PBE+D3(BJ) run on Hf1 S6 Sn1 Ta1 [P3m1], pressure: 2 GPa finished: average DOS within approximately ±0.2 eV of the Fermi level = 0.251 states/eV per atom
SevenNet-l3i5 (machine-learned potential) run on As1 Cu5 [R32] (remark: without LO-TO splitting) finished: highest Γ-point phonon frequency = 221 cm-1
PBE run on HgZnIn4O8 [F-43m] finished: V/N = 14.1 Å³/atom
HSE06@PBE run on As3 Ga7 P4 [R3] finished: calculated direct gap E_g,dir = 2.123 eV
MACE-MPA-0 (machine-learned potential) run on Cd1 Hg1 S1 Se1 [R3m], -1% uniaxial strain parallel to [0001] finished: strain energy = 0.541 meV/atom, longitudinal stress in uniaxial tension (+) or compression (−) = -0.602 GPa
EAM (force field) run on Co3 Cu1 Ni4 [P3m1], -3% equibiaxial strain in (101̄0) finished: strain energy = 18.30 meV/atom, mean in-plane normal stress in the tension-positive convention = -8.995 GPa
AM05 run on Sr2ZrSnO6 [P4/mmm] finished: V/N = 13.9 Å³/atom
r2SCAN run on HfTaO4 [P21/c] (remark: doubtful: it includes the strain energy of another functional's geometry) finished: formation energy = -3.29 eV per atom
MACE-MPA-0 (machine-learned potential) run on orthorhombic PtSi [Pnma], -1% uniaxial strain along [010] finished: strain energy = 0.702 meV/atom, longitudinal stress in uniaxial tension (+) or compression (−) = -1.472 GPa
PBEsol run on Bi4 Ga1 In3 [Pmm2], +2.4% equibiaxial strain in (100) finished: largest Bi–ligand distance in the first coordination shell = 4.033 Å, strain perpendicular to the (100) plane = -3.095 %
PBE run on Pt1 S2 Se4 Sn2, 2D slab, biaxially strained in plane by +3.2% finished: ionisation energy = 6.20 eV
PBEsol run on NaYAsBr [P4/mmm], -3% biaxial strain in the (001) plane finished: a-axis length = 3.922 Å, cell parameter along the c axis = 6.036 Å, calculated density = 4.769 g cm⁻³, ⟨d_NN⟩ = 2.774 Å, shortest bond length from Na to its first coordination sphere = 2.774 Å, largest Na–ligand distance in the first coordination shell = 3.018 Å